Calculations on Mn3Fe3GaGe (P4mm) with r2SCAN yield a density of states within about 0.2 eV of the Fermi energy of 0.652 states/eV per atom, a spin polarization ratio near the Fermi energy of -63.07 % and a highest spin moment of any atom of 2.995 μB.
With PBE+rVV10L, we obtain for HfMoCo4 (F-43m) a density of states within about 0.2 eV of the Fermi energy of 1.628 states/eV per atom.
With optB88-vdW, we obtain for CaBGeO (P4/nmm) (remark: doubtful) a density of states within about 0.2 eV of the Fermi energy of 0.179 states/eV per atom.
Calculations on SbNbAs2Cl2 (P3m1) with LDA yield a density of states within about 0.2 eV of the Fermi energy of 0.692 states/eV per atom.
With r2SCAN, we obtain for Fe2CoNi (Fm-3m) (at 12 GPa) a density of states within about 0.2 eV of the Fermi energy of 1.231 states/eV per atom, a mean Fermi speed of 2.529 10⁵ m/s, a spin polarization ratio near the Fermi energy of -79.65 % and a highest spin moment of any atom of 2.959 μB.
Calculations on a sheet of ReTe2 with PBE yield a density of states within about 0.2 eV of the Fermi energy of 0.678 states/eV per atom.
With r2SCAN, we obtain for Ta3Ag (P2/m) (on the lattice of Mo3Ag) a density of states within about 0.2 eV of the Fermi energy of 0.771 states/eV per atom and a mean Fermi speed of 4.024 10⁵ m/s.
With LDA, we obtain for GaBNSb (P3m1) a density of states within about 0.2 eV of the Fermi energy of 0.328 states/eV per atom.